Calculated properties

| Compound | Space group | Theory | Mean atomic volume [Å³ per atom] |
|---|---|---|---|
| PSeBr | P2₁/c | r²SCAN+D4 | 28 |